crystal; symmetry; method; remark; ΔHf [eV atom⁻¹]
Bi3 In2 Sb1 Te2; P1; PET-OMat-S (machine-learned potential); -; -0.11
TiV; Pm-3m; PBEsol; "not the ground state; doubtful"; 0.13
tantalum ruthenium arsenide (TaRuAs); F-43m; RPA@r2SCAN; -; -0.47
CaZnTeO5; C2/c; SevenNet-0 (machine-learned potential); -; -1.75
Cu2 Ga1 Sb1 Se4; I-42m; mBEEF; -; -0.25
ruthenium iridium nickel silicide (RuIrNi2Si8); P4/mmm; r²SCAN; -; -0.41
Re3 S5 Te3 Ti1; P3m1; r2SCAN+D3(BJ); -; -0.41
CaPbCdO2Cl2; Cm; SCAN+rVV10; -; -1.93
niobium tungsten vanadium germanide (NbWV2Ge2); P4mm; optB88-vdW; -; -0.09
intermetallic TaZrMo4; F-43m; r²SCAN; -; -0.05
As1 Ga4 P1 Sb2; Pmm2; HSE06; -; -0.31
BaZn2Al3; P6/mmm; BLYP; -; -0.27
rubidium mercury selenide (Rb2HgSe); Fm-3m; PBEsol; -; -0.73
Al7 As6 N1; R3m; PBEsol; -; -0.39
calcium copper carbide (CaCuC2); Amm2; r²SCAN; -; -0.05
barium magnesium selenide (BaMg3Se4); P63/mmc; HSE06; -; -1.53
TaSn3S5Se3; Pm; r²SCAN; doubtful: it includes the strain energy of another functional's geometry; -0.59
yttrium titanium boride (YTiB4); Immm; MS2; doubtful: it includes the strain energy of another functional's geometry; -0.71
HfNbTa2Ge2; Cmcm; MACE-MPA-0 (machine-learned potential); -; -0.45
rubidium indium selenide (RbInSe); Cmcm; PET-MAD-S 1.6 (machine-learned potential); -; -0.97
Be1 P1 Sb3 Si2 Zn1; P1; r²SCAN; -; -0.06
RuPd2NiGe2; P-4m2; AM05; doubtful: it includes the strain energy of another functional's geometry; -0.33
zirconium vanadium boride (ZrV2B2); I4/mmm; TM; -; -0.69
Ca2La2CuAgP4; Cm; r2SCAN+rVV10; -; -1.18
titanium carbide (Ti3C); Immm; r²SCAN; -; -0.53
CsAcSeTe; R3m; PET-OMat-S (machine-learned potential); -; -1.65
F8 K1 P2 Rb1; C2; BEEF-vdW; -; -2.58
strontium copper silicide (SrCuSi); P63/mmc; PBEsol; -; -0.35
barium aluminum zirconium oxide (BaAl2ZrO6); P-3m1; r²SCAN; -; -3.08
scandium zinc gallium sulfide (ScZn3GaS6); R3m; r²SCAN; -; -1.17
intermetallic Hf2Ir; I4/mcm; AM05; -; -0.69
Cu2 Hg1 S1 Sn1 Te3; Cm; HSE06; -; -0.29